When the (100) surface of CaAl2Te4 (space group P4/nbm) (12.0 Å film) is calculated with r²SCAN+D4, the ionization potential (IP) is 5.88 eV.

When a sheet of WMoS2Se2 is calculated with vdW-DF-cx (remark: doubtful), the ionization potential (IP) is 5.39 eV.

When a (001)-oriented monoclinic WTiO4 surface (space group P21, monoclinic) (10.1 Å film) is calculated with WC, the ionization potential (IP) is 5.94 eV.

When a (010)-oriented orthorhombic MgZn2SSe2 surface (space group Imm2, orthorhombic) (10.0 Å film) is calculated with HSE06 hybrid DFT, the ionization potential (IP) is 6.48 eV.

We ran r²SCAN+rVV10 on a (110)-oriented cubic CsLiSeO4 surface (space group F-43m, cubic) (14.4 Å film) and found that its ionization potential (IP) is 6.92 eV.

We ran r2SCAN meta-GGA on a (101)-oriented tetragonal lanthanum orthoniobate surface (4.9 Å film) and found that its ionization potential (IP) is 7.04 eV.

We ran HSE06 hybrid DFT on a (100)-oriented monoclinic HfWS4 surface (space group P21, monoclinic) (11.3 Å film) and found that its ionization potential (IP) is 5.12 eV.

We ran r²SCAN-L on the (001) surface of Ra2GeO4 (space group I4/mmm) (6.7 Å film) and found that its ionization potential (IP) is 2.59 eV.

When a 2D sheet of Zr3S2Se4 is calculated with r2SCAN meta-GGA, the ionization potential (IP) is 6.14 eV.

We ran DFT (PBEsol) on a (11-20)-oriented rhombohedral Ba2AuP surface (space group R3m, rhombohedral) (11.4 Å film) and found that its ionization potential (IP) is 2.87 eV.

We ran HSE06+D3 on a 2D sheet of orthorhombic ScSeCl (space group Pmmn, orthorhombic) (3 layers) and found that its ionization potential (IP) is 6.61 eV.

When Nb substituting for Re in a sheet of ZrReS4 (1 in 6) is calculated with DFT (PBEsol), the ionization potential (IP) is 5.71 eV.

When the (111) surface of Ra2Sn (space group Fm-3m) (4.9 Å film) is calculated with r2SCAN meta-GGA, the ionization potential (IP) is 2.22 eV.

When a (001)-oriented monoclinic NaAlSe2 surface (space group C2/m, monoclinic) (5.6 Å film) is calculated with DFT (PBEsol), the ionization potential (IP) is 6.14 eV.

When a 2D sheet of monoclinic Bi2Sb2S3Te3 (space group P2/m, monoclinic) (2 layers) is calculated with r²SCAN+D4, the ionization potential (IP) is 5.17 eV.

When a (11-20)-oriented rhombohedral In4GaAs5 surface (space group R3m, rhombohedral) (6.4 Å film) is calculated with r2SCAN meta-GGA, the ionization potential (IP) is 5.17 eV.

We ran HSE06 hybrid DFT on a (010)-oriented orthorhombic InAl2AsSb2 surface (space group Imm2, orthorhombic) (12.9 Å film) and found that its ionization potential (IP) is 5.31 eV.

We ran DFT (PBEsol) on the (100) surface of CaMgSb (space group I4/mmm) (4.4 Å film) and found that its ionization potential (IP) is 3.52 eV.

When a (100)-oriented tetragonal CsRbOsO4 surface (space group I-4, tetragonal) (13.2 Å film) is calculated with DFT (PBEsol), the ionization potential (IP) is 4.54 eV.

We ran DFT (PBEsol) on a 2D sheet of AlAsSiS (remark: doubtful) and found that its ionization potential (IP) is 5.62 eV.

We ran DFT (PBEsol) on a (100)-oriented tetragonal MgZn3O4 surface (space group I4/mmm, tetragonal) (8.5 Å film) and found that its ionization potential (IP) is 4.89 eV.

We ran r²SCAN+D3(BJ) on a sheet of Mo2SSeTe2 (space group Cm) (4 layers) (remark: doubtful) and found that its ionization potential (IP) is 5.18 eV.

We ran HSE06 hybrid DFT on a (100)-oriented tetragonal Cs2PtHgBr6 surface (space group I4/mmm, tetragonal) (7.8 Å film) and found that its ionization potential (IP) is 6.57 eV.

We ran vdW-DF-cx on a (100)-oriented orthorhombic CsRbPdSe2 surface (space group Imm2, orthorhombic) (15.3 Å film) and found that its ionization potential (IP) is 2.68 eV.

We ran r2SCAN meta-GGA on the (100) surface of Hg2ZnSTe2 (space group I-4m2) (8.7 Å film) and found that its ionization potential (IP) is 5.25 eV.

When a sheet of GeO (space group Imm2) (1 layer) is calculated with rVV10, the ionization potential (IP) is 5.87 eV.

When a 2D sheet of trigonal LaPtI (space group P-3m1, trigonal) (1 layer) is calculated with LDA+SOC, the ionization potential (IP) is 5.30 eV.

We ran r²SCAN+D3(BJ)-ATM on the (11-20) surface of MgCdSeTe (space group R3m) (6.6 Å film) and found that its ionization potential (IP) is 5.79 eV.

We ran r²SCAN+rVV10 on a 2D sheet of rhombohedral BaBi2O4 (space group R-3m, rhombohedral) (2 layers) and found that its ionization potential (IP) is 4.70 eV.

We ran HSE06 hybrid DFT on a (100)-oriented monoclinic Pb3SSeTe surface (space group C2/m, monoclinic) (6.5 Å film) and found that its ionization potential (IP) is 4.55 eV.

When the (101) surface of Ag2CdI4 (space group I-42m) (22.7 Å film) is calculated with DFT-LDA, the ionization potential (IP) is 6.22 eV.

We ran HSE06+D3(BJ) on a 2D sheet of monoclinic TiSn4S9Se (space group Cm, monoclinic) (2 layers) and found that its ionization potential (IP) is 6.69 eV.